First-principles data

Task: estimate the r²SCAN+rVV10 with HSE06 band edges result for P-3m1 CaMg2N2(0001) on Pnnm RuAs2(010).
Answer: valence band offset Ev(CaMg₂N₂) − Ev(RuAs₂) 0.47 eV and conduction band offset Ec(CaMg₂N₂) − Ec(RuAs₂) 2.77 eV

Q: What does HSE06 + spin-orbit coupling give for In₀.₅Al₀.₅As₀.₃₇₅Sb₀.₆₂₅/InAs (substrate: InAs(001))?
A: The conduction band offset Ec(InAs) − Ec(In₀.₅Al₀.₅As₀.₃₇₅Sb₀.₆₂₅) is -0.979 eV, the valence band offset Ev(In₀.₅Al₀.₅As₀.₃₇₅Sb₀.₆₂₅) − Ev(InAs) is 0.284 eV, the computed energy gap of In₀.₅Al₀.₅As₀.₃₇₅Sb₀.₆₂₅ is 0.995 eV and the computed energy gap of InAs is 0.300 eV.

Q: What does r²SCAN+rVV10 give for a cubic Cu₃Au(110)/orthorhombic CaSc₂O₄(001) stack?
A: The shortest nearest-neighbour distance across the interface is 1.91 Å and the interface dipole is 1.16 eV.

Task: estimate the r2SCAN result for Tm in contact with GaAs(110).
Answer: interfacial energy γ -3.34 J/m^2

Q: What does r²SCAN+rVV10 give for C2/m TaAs2(20-1) on I4/mmm Na4OI2(001)?
A: The shortest nearest-neighbour distance across the interface is 3.56 Å and the interface dipole is 0.91 eV.

Task: estimate the r²SCAN with HSE06 band edges result for a largely disordered Zr₃Tl gate on a-HfO₂, with 7 interfacial O atoms per nm² (remark: a learned potential made the glass; doubtful).
Answer: φBp 4.384 eV

Q: What does r²SCAN+rVV10 give for the Ta(110)–TiO2-terminated BaTiO₃(001) interface?
A: The film–substrate separation is 1.72 Å.

Task: estimate the r²SCAN+rVV10 with HSE06 band edges result for trigonal PtSe₂(0001) on an orthorhombic SrTa₂O₆(101) substrate (remark: this method failed a lab check: a barrier's change between two metals on one substrate).
Answer: φBn 2.86 eV and φBp 1.94 eV

Q: What does r2SCAN give for hydrogen interstitial at the interface between type-B NiSi₂(111) and Si(111) (areal density 1.95 × 10¹⁴ cm⁻²) (remark: another sort of site lies lower; an idealized interface; this method failed its lab check)?
A: The solute segregation energy ΔE_seg referenced to a bulk-like site in Si is -1.26 eV, the segregation energy E_seg from the NiSi₂ interior is -1.39 eV, the transfer energy from bulk Si to bulk NiSi₂ is 0.13 eV and the n-SBH shift relative to the undoped interface is -0.16 eV.

Task: estimate the r²SCAN+rVV10 with HSE06 band edges result for the Ir(001)–AlF₃(112̄0) interface.
Answer: φBn 3.51 eV

Q: What does r2SCAN give for Si→Sb substitution at the Sc₃Si₅(112̄0)/Si(001) junction interface (areal density 1.12 × 10¹⁴ cm⁻²) (remark: the Fermi level reaches a band edge; an idealized interface; this method failed its lab check)?
A: The n-SBH shift relative to the undoped interface is -0.03 eV.

Q: What does r²SCAN with HSE06 band edges give for a Ni₃Zr gate on a-ZrO₂ (remark: a learned potential made the glass; doubtful)?
A: The φBp is 3.914 eV.